Calculated properties

* reaction Ti(N(CH3)2)3(Cp)* → Ti(N(CH3)2)3* + (Cp)* on Si/Ti-terminated C54-TiSi2(131) (axes a < b < c): harmonic transition-state theory on RPBE//rev-vdW-DF2 (remark: an adsorbate's ring lies on the surface, and has nearly left its metal; the reactant is unbound in this method, so this means little) log10(k$_f$/s⁻¹) at 200 °C 10.8, log10(k$_f$/s⁻¹) at 300 °C 11.1, log10(k$_f$/s⁻¹) at 400 °C 11.3
* sandwich of non-crystalline SiO$_2$ between TiN(001) slabs (oxygen content raised by 1.7 atoms per nm²), Si atom (bonded to 2 O at 1.66 to 1.76 Å, 1 N at 1.93 Å and 1 Ti at 2.56 Å; 2.9 Å from the defect's centre; 2.0 Å into the amorphous SiO2 from the electrode's outer plane) at H on O's site (2.0 Å into the amorphous SiO2 from the electrode's outer plane) in a stack: PBEsol ΔSCF on r²SCAN geometries (remark: atoms' shifts narrowly missed their lab check; one small model of the interface; the frozen core made Si's shifts 12% too large in test molecules) Si 2p CLS vs. the same atom with the defect absent -1.39 eV, Si 2p ΔBE, initial-state part (with defect minus without, same atom) -0.73 eV, Si 2p chemical shift due to final-state effects, relative to the same atom in the defect-free system -0.66 eV
* AlHCl on the Al-terminated (10-11) surface of Ni$_2$Al$_3$: RPBE//rev-vdW-DF2 (remark: the same calculation in rev-vdW-DF2 missed its lab check) E$_{form}$ (ref. Al(s), HCl(g)) -1.84 eV
* tungsten (Im-3m, #229), Ar$_\text{i}$ migration: r²SCAN + harmonic transition-state theory (remark: not checked against measurements; the small cell strains the interstitial, raising its energy; the small cell strains the saddle, raising its energy; most of the impurity would be trapped at vacancies, so a measured diffusivity would be lower) log₁₀[D(100 °C)/(m² s⁻¹)] -11.2, log₁₀[D(400 °C)/(m² s⁻¹)] -9.4, log₁₀[D(800 °C)/(m² s⁻¹)] -8.5, diffusion activation energy Q (from the slope of the Arrhenius plot at 400 °C) 0.30 eV, log₁₀ of the diffusivity prefactor in m²/s at 400 °C -7.1
* cluster of 2 Fe atoms on the bare GaN(10-10) surface, lowest total energy among the structures sampled, no cluster-surface reaction: rev-vdW-DF2 (remark: the same calculation in r2SCAN+rVV10 missed its lab check) energy per atom above the bulk-metal reference 1.68 eV, binding energy per atom relative to free atoms (positive = bound) 3.35 eV
* α-quartz SiO2 (P3221), Hf on Si's site next to S on O's site, charge -1, spin 1/2, about C1 symmetry, nucleus: O with 2 Si at 1.61 to 1.62 Å, 3.39 Å from the atom with the most spin: HSE (remark: this charge is never the stable one) oxygen-17 hyperfine interaction tensor eigenvalue closest to zero -11.7 MHz, ¹⁷O A-tensor eigenvalue of intermediate magnitude -11.8 MHz, principal component of A(¹⁷O) with the largest absolute value -14.9 MHz, core-polarization contribution to the ¹⁷O isotropic hyperfine coupling constant 0.42 MHz
* gaseous BMe3(NHMe2), name: (dimethylamine)trimethylboron: ωB97M-V//ωB97X-D3(BJ) cation energy change on optimisation from the neutral molecule's geometry -1.16 eV
* amorphous InGaZnO_x (In/Ga/Zn molar ratio 1/4/1), O atom (bonded to 1 In, 2 Ga and 1 Zn; 3.87 Å from the defect) at an O vacancy (charge +2; the missing O was bonded to 3 Ga; nearest metals Ga at 2.3 Å, Ga at 2.3 Å, Ga at 2.9 Å, Zn at 3.0 Å and Ga at 3.0 Å): HSE06 on r²SCAN geometries (remark: such values missed their lab check; a learned potential made the glass; includes a lasting rearrangement of the glass) nuclear quadrupole coupling constant C_Q of ¹⁷O -2.60 MHz
* structurally distorted (100)-oriented cubic TaN with a bare surface, surface N atom (bonded to 4 Ta, and to C of the adsorbate; 0.3 Å above the adsorbate-free surface's top heavy atom) beside intact adsorbed EtCOOH, areal coverage of 0.65 per square nanometer: r²SCAN+rVV10 (remark: the thin slab distorts; the surface is metastable, as it has a lower form; at best metastable, as a reacted form is lower) N-Ta bond length (min) 2.20 Å, longest N–Ta bond 2.28 Å, surface–adsorbate N–C bond length 1.48 Å
* diamond cubic Si (Fd-3m), Pt on Si's site next to S on Si's site, charge -1, spin 1/2, about Cs symmetry, nucleus: Si with 4 Si at 2.36 to 2.39 Å, 4.03 Å from the atom with the most spin, mean of 2 alike: HSE (remark: this charge is never the stable one; rough, as it's sensitive to the k-mesh; the isotropic part lacks core polarization) isotropic hyperfine interaction with the ²⁹Si nucleus -14.6 MHz, anisotropic ²⁹Si hyperfine constant b (A∥ = a + 2b) -2.17 MHz
* bare monoclinic HfO2(001), C atom (bonded to 3 H and Si, and to Hf of the surface) of intact adsorbed SiMe3(NHSiMe3), coverage 0.95 per nm²: r²SCAN+rVV10 (remark: the surface is metastable, as it has a lower form; at best metastable, as a reacted form is lower; a bond of the surface opens) d(C–H) 1.10 Å, d(C–Si) 1.93 Å, adsorbate–surface C–Hf bond length 2.55 Å, Δz above the uppermost heavy atom of the adsorbate-free surface 1.1 Å
* (0001)-cut slab of B4 (wurtzite, P63mc) AlN with 2 cationic layers and vacuum on both sides, cell: 2×2, cell area: 33 Å², adsorbates per cell: 3 × (F⁻ on positive face + H⁺ on negative face): LDA on r²SCAN+rVV10 geometries (remark: not checked against measurements) surface formation energy (mean of both faces, relative to the crystal and free HF at 0 K) -0.2 J/m2, ΔE vs. bulk WZ (P63mc) + free HF at 0 K -110.1 meV per cation